First-principles data

1. monoclinic hafnium dioxide, Zr$_{\mathrm{Hf}}$–Sn$_{\mathrm{Hf}}$ pair: r²SCAN metastable (0/-) charge transition level above the VBM 3.99 eV, metastable (-/2-) charge transition level above the VBM 3.60 eV